{"formula": "adsorbate-free Mo (110) facet", "case": "surface Mo atom (bonded to 10 Mo, and to O of the adsorbate; 0.2 Å above the adsorbate-free surface's top heavy atom; one of 2 alike) beside intact adsorbed W(CO)6, adsorbate coverage of 0.89 per nm²", "xc": "PBEsol ΔSCF on r2SCAN+rVV10 geometries", "remark": "its lab check passed, but had no case like this; partly dissociated, with a bond stretched by over 18%", "binding energy E_b of the molybdenum 3d5/2 level with respect to the Fermi energy after calibration to one experimental line [eV]": 227.79, "molybdenum 3d5/2 core-electron binding energy shift (ΔCEBE) from the same level in the substrate [eV]": -0.11}
{"formula": "a-SiO2 (4.1 OH/nm²)", "case": "Mo atom (in Cl2MoO; bonded to O and 2 Cl, and to 2 O of the surface) of the adsorbed product of the step O-H* + O-MoOCl3* → (O)2MoOCl2* + HCl (earlier: MoOCl4 binds at O-H and loses Cl as HCl), adsorbate coverage of 0.69 per nm²", "xc": "HSE06 ΔSCF on r2SCAN+rVV10 geometries", "remark": "its lab check passed, but had no case like this; one small patch, and a learned potential made the glass; the surface is metastable, as it has a lower form; its calibration, in a metal, may not carry over; the product may have lower forms; less sure, as electrons probably drifted into a level that the hole pulls down; functionals disagree widely; less sure for a transition metal in a compound", "Mo 3d5/2 binding energy (referenced to the vacuum level of the adsorbate-free surface, calibrated to one measured line) [eV]": 240.26}
{"formula": "adsorbate-free Ir (111) facet", "case": "Mo atom (bonded to 6 C, and to 2 Ir of the surface) of intact adsorbed Mo(CO)6, adsorbate coverage of 0.98 per nm²", "xc": "PBEsol ΔSCF on r2SCAN+rVV10 geometries", "remark": "its lab check passed, but had no case like this; its calibration, in a metal, may not carry over; at best metastable, as a reacted form is lower; less sure for a transition metal in a compound", "binding energy E_b of the molybdenum 3d5/2 level with respect to the Fermi energy after calibration to one experimental line [eV]": 227.65}